Computed values

## α-cristobalite SiO2(101) surface with 4.9 single silanol groups per nm², band of the Si-O stretch of OH bonded to Si (mixed with the motion of the slab's own bonds; bend of OH bonded to Si; the 2nd highest in wavenumber of 3 such; 2 modes per cell) at the reacting site after the step O-H* + Si(nPr)(OMe)3 → O-Si(OMe)3* + C3H8, cell covering 1.6 square nanometres
r2SCAN+rVV10 results
remark: not checked against measurements; the product may have lower forms
IR intensity per cell with the field normal to the surface: 130 km/mol